We ran r2SCAN meta-GGA on an O atom (bonded to 2 In and 1 Ga; 3.25 Å from the defect) at an O vacancy (charge +2; the missing O was bonded to 3 In and 1 Ga; nearest metals In at 2.2 Å, In at 2.3 Å, Ga at 2.3 Å, In at 2.7 Å and In at 3.4 Å) in a-InGaZnO4 (cooling rate 270 K/ps) (remark: not checked against measurements; a learned potential made the glass; the structure isn't a minimum in HSE06; without the cell's charged background, about 0.2 eV higher per unit of positive charge; with the core hole its sign may differ) and found that its initial-state O 1s binding-energy shift (relative to its element's mean in the defect-free film) is 0.19 eV and its initial-state O 1s binding-energy shift (relative to the same atom without the defect) is 0.00 eV. We ran PBE0-D3(BJ)/SMD//B3LYP-D4 with no outer waters on the aqueous equilibrium [CoCl3(H2O)3]⁻ + Cl⁻ ⇌ [CoCl4]²⁻ + 3 H2O (remark: the same calculation in ωB97M-V/SMD missed its lab check; the method's mean absolute error on like measurements is 8.8 log units) and found that its log10 of the binding constant at 25 °C is 11.6. We ran r²SCAN on r²SCAN+rVV10 geometries on a free-standing Hf0.5Zr0.5O2 slab (parent phase: tetragonal P42/nmc, orientation: (101), cation layers: 5) (1 NH3 adsorbed on each side of the slab per 45 Å² cell, Hf and Zr on alternating planes, indexed to a 3.6 × 3.6 × 5.2 Å bulk cell) (remark: not checked against measurements; it may have no barrier to the lower form; only metastable) and found that its surface energy (mean of both faces, relative to the crystal and free NH3 at 0 K) is 0.83 J/m², its energy relative to the bulk monoclinic (P21/c) phase and free NH3 at 0 K is 347.2 meV per cation and its energy change from the bare film (per NH3 taken up, negative if favorable) is -1.260 eV. We ran r²SCAN+rVV10 + harmonic transition-state theory on rescaled r²SCAN geometries and vibrations on interstitial Cl diffusion in CoAl in Pm-3m, No. 221 (remark: not checked against measurements; run without spin, though r2SCAN would give the crystal moments; the small cell strains the interstitial, raising its energy; the small cell strains the saddle, raising its energy; most of the impurity would be trapped at vacancies, so a measured diffusivity would be lower) and found that its log10 of the diffusivity in m²/s (100 °C) is -11.1, its log10 of the diffusivity in m²/s (400 °C) is -9.3, its log10 of the diffusivity in m²/s (800 °C) is -8.4, its activation energy of diffusion (Arrhenius slope at 400 °C) is 0.31 eV and its log10 of the diffusion prefactor D0 in m²/s (400 °C) is -7.0. When TiI2* decomposition to TiI* + I* on the Si termination of C49-TiSi2(021) in the a < c < b cell setting is calculated with harmonic transition-state theory on r²SCAN+rVV10//rev-vdW-DF2 (remark: the same calculation in rev-vdW-DF2 missed its lab check on barriers), the log10 of the forward rate constant in s⁻¹ (200 °C) is 7.6, the log10 of the forward rate constant in s⁻¹ (300 °C) is 8.4, the log10 of the forward rate constant in s⁻¹ (400 °C) is 9.0 and the log10 of the backward rate constant in s⁻¹ (300 °C, per site at unit coverages) is 6.1. We ran DFT-LDA on layered hexagonal Al0.75Sc0.25N (layers constrained to be planar) co-doped with 4.17% Be on the cation sublattice and 4.17% O on the anion sublattice (no applied stress, one SQS realization with cell contents Al34Sc12Be2N46O2) (remark: not checked against measurements) and found that its energy relative to the wurtzite phase is 76.1 meV per formula unit. When the reaction HfCp(NMe2)3 → C11H22HfN3* + H* (by C-H scission; HfCp(NMe2)3 = (cyclopentadienyl)tris(dimethylamido)hafnium) on bare copper(111) (0.88 nm² of surface per supercell) is calculated with RPBE//r²SCAN+rVV10 (remark: not checked against measurements), the reaction energy (from the separated reactants to the adsorbed products) is 1.41 eV. We ran r²SCAN+rVV10//rev-vdW-DF2 on SiBr2Cl2* → SiBr2Cl* + Cl* on the Si-terminated tetragonal MoSi2(112) surface (remark: the same calculation in rev-vdW-DF2 missed its lab check) and found that its activation barrier from the adsorbed reactant is 0.93 eV and its energy of the transition state relative to the gas-phase reactant is 0.42 eV.